Calculated properties

Formula  Symmetry  Theory  Absorption cross section per particle volume (C_abs/V) for a small sphere immersed in water, 400 to 700 nm [μm²/μm³]  Absorption cross section per particle volume (C_abs/V) for a small sphere immersed in water, 700 to 1350 nm [μm²/μm³]
Ca3In2Ga  P-3m1  r2SCAN meta-GGA  24  5.8